## amorphous phase of Ta$_2$O$_5$, reaction Ta-O + NH3 → Ta-NH2 + H-O of one molecule with one Ta-O bond, at one 1.92 Å bond picked for a low product, with the attacked Ta bonded to 5 O, and the leaving O to 2 Ta at an angle of 153° to the bond, in the product
r²SCAN+rVV10 results
remark: a learned potential made the glass; other bonds change too; the attacked bond doesn't fully break
Ta(attacked)–O(leaving) distance: 2.17 Å
distance of the molecule's nitrogen atom from the attacked tantalum atom: 2.32 Å
r(N_mol···H_transferred): 2.59 Å
distance between the leaving O and the transferred H: 1.01 Å